DFT results

| Crystal | Symmetry | Case | Theory | Result | measured |
|---|---|---|---|---|---|
| MgPbGe2N4 | Cm | at 2 GPa | PBE0@PBE | calculated smallest valence-to-conduction band gap at the same k-point 3.101 eV | - |
| Sc₄COCl₄ | - | 2D sheet, strained +0.75% along both in-plane axes | PET-MAD-S 1.6 (machine-learned potential) | total energy per atom referenced to zero strain 1.065 meV per atom; average in-plane stress (tensile positive) 1.156 N/m | - |
| defect chalcopyrite cadmium indium telluride | - | - | DFT-LDA | electron band mass 0.08 m_e | electron mass = 0.15 m_e (approximate, thermoelectric power) |
| Pb₂Ge₂Se₃Te₃ | Cm | +4.5% uniaxial strain parallel to [010] | DFT-LDA | unit-cell parameter a 18.73 Å; unit cell dimension b 4.238 Å; c-axis length 6.902 Å; density 7.421 g/cm³; average nearest-neighbour interatomic distance 2.765 Å; distance from tellurium to the closest atom in its first coordination shell 2.753 Å | - |